MACE-MPA-0 (machine-learned potential) gives NaPb2LaTi4O12 in P-42m a heat of formation of -2.8 eV/atom.